DFT results

Q: What does r2SCAN meta-GGA give for Ni substituting for Si at the Σ5 (210)[001] symmetric tilt grain boundary in fluorite NiSi₂ (segregation site: Si, 2.4 Å from the GB plane, GB area per antisite atom 1.30 nm²) (remark: not checked against measurements)?
A: The segregation energy from substitutional solution in the NiSi₂ bulk (negative when the solute is bound) is -0.10 eV.